compound	symmetry	theory	result
NaAlSTe	I212121	DFT (PBEsol)	electron band mass 0.25 mₑ
K3NbSe4	I-43m	TPSSh	calculated minimum direct energy gap 2.420 eV